[DFT-r2SCAN] Cs6AgAuO2 (cesium silver gold oxide) (P-6m2): lowest optical phonon frequency at Γ (imaginary shown as negative) = 17.61 1/cm
[DFT-HSE06] SnMg3O4 (P-4m2): lowest optical phonon frequency at Γ (imaginary shown as negative) = -162.1 1/cm